| crystal | space group | case | method | average nearest-neighbor outward relaxation at the defect site [Å] | maximum host-atom displacement [Å] |
|---|---|---|---|---|---|
| triclinic ordered Sn0.4375Si0.0625Ge0.5 | P1, triclinic | Si(Ge) (q = 0) center (site 1 of 8), 32-site supercell | r2SCAN | -0.035 | 0.037 |
| rhombohedral La4Sr3O9 | R3, rhombohedral | V(O) (q = 0) center (site 2 of 3), 32-site supercell | r2SCAN | 0.157 | 0.840 |
| trigonal AcBeGeH | P3m1, trigonal | Ge(Be) (q = 0) center, 36-site supercell | r2SCAN | 1.330 | 1.330 |
| Ca3YPt4 | I4/mmm | neutral Ca-on-Y antisite, 32-atom cell | r2SCAN | 0.083 | 0.084 |